Simulation summary

According to PET-OMat-S (machine-learned potential), ZnCd2Se3 (Cc, monoclinic) has a cell volume per atom of 27.6 Å³ per atom.
At the rev-vdW-DF2 level, Sr2PtGe (Amm2, orthorhombic) shows a near-Fermi-level density of states (DOS, window half-width ≈ 0.2 eV) of 0.643 states/eV per atom and an average v_F of 3.680 10⁵ m/s.